{"formula": "MoMgN₂", "sg": "P6₃/mmc, hexagonal", "case": "+2% strain along the [0001] axis, no transverse cell relaxation", "xc": "TM", "strain energy per atom [meV/atom]": 5.990, "stress along the uniaxial loading direction (positive for tension) [GPa]": 10.19}
{"formula": "CuYOS", "sg": "R3̄m, rhombohedral", "xc": "DFT-HSE06", "remark": "without LO-TO splitting", "highest Γ-point phonon frequency [cm⁻¹]": 474}
{"formula": "RhAcH₆", "sg": "R3̄m, rhombohedral", "case": "(0001) in-plane biaxial strain of -3%", "xc": "PBEsol+SOC", "V/N [Å^3/atom]": 9}
{"formula": "Mn₂VNb", "sg": "Fm3̄m, cubic", "xc": "DFT-r2SCAN", "remark": "doubtful: a missing or small moment may come from starting with too little spin, or none; without LO-TO splitting", "highest Γ-point phonon frequency [cm⁻¹]": 287}
{"formula": "In2TeSe", "sg": "P1", "xc": "rVV10", "V/N [Å^3/atom]": 31}
{"formula": "CuNiCaSi", "sg": "P6̄m2, hexagonal", "xc": "DFT-PBEsol", "remark": "without LO-TO splitting", "highest Γ-point phonon frequency [cm⁻¹]": 370}
{"formula": "Hf2SnSTeSe4", "sg": "P1", "xc": "r2SCAN+D3(BJ)", "remark": "doubtful: it relaxed to a cell whose proportions differ from the given one's by over 8%", "modulus of rigidity (Hill average) [GPa]": 17.53, "VRH-averaged elastic modulus E [GPa]": 43.75, "highest Gamma-point phonon wavenumber of the calculated cell [cm⁻¹]": 293.5, "enthalpy of mixing ΔH_mix from the Cm end members Hf₂SnSSe₅ and Hf₂SnSTe₅ [meV/atom]": 3.726, "Poisson's ratio (Voigt–Reuss–Hill average)": 0.248}
{"formula": "La₄SrBa₂O₉", "sg": "R3, rhombohedral", "xc": "DFT-r2SCAN", "relative permittivity ε_r (electronic contribution, averaged over directions)": 3.930, "directionally averaged long-wavelength refractive index": 1.982, "birefringence (n_e − n_o)": -0.018}
{"formula": "BiPO₄", "sg": "Cmcm, orthorhombic", "case": "pressure: 4 GPa", "xc": "DFT-r2SCAN", "lowest optical phonon frequency at Γ (imaginary shown as negative) [cm⁻¹]": -33.24, "relative permittivity ε_r (electronic contribution, averaged over directions)": 4.006, "directionally averaged long-wavelength refractive index": 2.001}
{"formula": "CdZn₂Sc₃", "sg": "P4/mmm, tetragonal", "xc": "SevenNet-0 (machine-learned potential)", "formation energy per atom [eV per atom]": -0.4}
{"formula": "NaCsSeF₆", "sg": "P312, trigonal", "case": "(0001)-plane biaxial strain: +2%, cell clamped out of plane", "xc": "DFT (LDA)", "strain energy per atom [meV/atom]": 2.863, "direction-averaged in-plane stress σ_ip (positive for tension) [GPa]": 1.176}
{"formula": "SrRuTeO6", "sg": "P312", "case": "at 5 GPa", "xc": "DFT-HSE06", "change in cell volume [%]": -4.765}